| formula | space group | case | theory | frequency below which heat is carried in 100 nm grains (50%) [cm-1] | frequency below which heat is carried in 100 nm grains (90%) [cm-1] |
|---|---|---|---|---|---|
| CaNi2TeO6 | R3 | at 300 K | r2SCAN+U | 86 | 182 |
| Ba2PtSe | R-3m | at 600 K | r2SCAN+rVV10 | 41 | 91 |
| TiV2O6 | Cm | at 300 K | r2SCAN+U | 101 | 298 |
| Ag2InGaO4 | P-3m1 | at 300 K | DFT-r2SCAN | 106 | 230 |
| Ba3Al10GeO20 | C2/m | at 300 K | DFT-r2SCAN | 100 | 404 |
| cubic RuTe2 | - | at 600 K | DFT-r2SCAN | 91 | 167 |
| pyrite-type CdSe2 | - | at 300 K | r2SCAN+rVV10 | 46 | 105 |
| stetindite (CeSiO4) | - | at 600 K | DFT-r2SCAN | 90 | 324 |
| MnSO3 | R-3 | at 300 K | r2SCAN+U | 56 | 163 |
| TlCuZrS3 | Cmcm | at 300 K | DFT-r2SCAN | 101 | 198 |
| CoFeCrO4 | Imma | at 600 K | r2SCAN+U | 107 | 297 |
| orthorhombic perovskite CaZrS3 | - | at 600 K | DFT-r2SCAN | 56 | 170 |